Simulation summary

Task: estimate the DFT (r2SCAN) result for an O atom (bonded to 3 In and 1 Ga; 3.40 Å from the defect) at an O vacancy holding one H (charge -1; as H on metal; the missing O was bonded to 3 In and 1 Ga; nearest metals In at 1.6 Å, In at 1.8 Å, In at 2.2 Å, Zn at 3.5 Å and Ga at 3.6 Å) in amorphous InGaZnO₄ (remark: not checked against measurements; a learned potential made the glass; metals trap two of the electrons, and in HSE06 such forms are almost never as stable as charge +1; without the cell's charged background, about 0.2 eV higher per unit of positive charge; with the core hole its sign may differ).
Answer: initial-state O 1s binding-energy shift (relative to its element's mean in the defect-free film) 0.30 eV and initial-state O 1s binding-energy shift (relative to the same atom without the defect) 0.05 eV